First-principles data

hexagonal Hf3Sn2B4 (space group P-6m2, no. 187)
functional: PBEsol, for its lowest face
surface energy: 0.76 J/m²
work function: 4.77 eV

rhombohedral Ba7Zn2In4Sn6Br2 (space group R-3m, no. 166)
functional: r2SCAN+rVV10, for its lowest face
surface energy: 0.14 J/m²
work function: 4.00 eV

BaY2Sc29S32 (space group P4/mmm)
functional: r2SCAN, for its lowest face
surface energy: 0.39 J/m²

tetragonal Lu2BiO2 (space group I4/mmm, no. 139)
functional: r2SCAN+rVV10, for its lowest face
surface energy: 1.07 J/m²
work function: 3.78 eV